Calculated properties

DFT-HSE06 gives the (010) surface of Ga2Al3As4Sb (Imm2) (4.1 Å film) an E_vac − E_VBM of 5.4 eV.

DFT-PBEsol gives a two-dimensional (2D) nanosheet of Sc2O2ClBr (remark: doubtful) an E_vac − E_VBM of 7.4 eV.

HISS predicts that a two-dimensional (2D) nanosheet of TiS2I2 has an E_vac − E_VBM of 6.7 eV.

DFT-HSE06 predicts that the (110) facet of HfWO4 (I4_1md) (9.6 Å film) has an E_vac − E_VBM of 4.7 eV.

HISS+SOC gives a sheet of HfP2O6F2 (P-3m1) (1 layer) an E_vac − E_VBM of 10.0 eV.

DFT-r2SCAN gives the (110) facet of CaPtP (Pmc2_1) (3.8 Å film) an E_vac − E_VBM of 2.6 eV.

HSEsol predicts that the (110) facet of Cs2ZrCl4Br2 (C2/m) (12.7 Å film) has an E_vac − E_VBM of 6.9 eV.

r2SCAN+SOC gives the (100) facet of MgGaNO (Pca2_1) (5.6 Å film) an E_vac − E_VBM of 5.2 eV.

rVV10+SOC gives a sheet of NpI3 (Cmcm) (1 layer) an E_vac − E_VBM of 4.9 eV.

DFT-HSE06 gives the (100) surface of Cu2O (Cmcm) (3.7 Å film) an E_vac − E_VBM of 5.7 eV. Experimentally, Cu2O (Pn-3m) has an ionisation energy of 5.15 eV (photoemission threshold).

DFT-r2SCAN gives the (100) facet of RbKBi2O4 (C2) (9.8 Å film) an E_vac − E_VBM of 5.3 eV.

DFT-r2SCAN gives the (11-20) facet of CsRhSe2 (R3m) (5.8 Å film) an E_vac − E_VBM of 3.1 eV.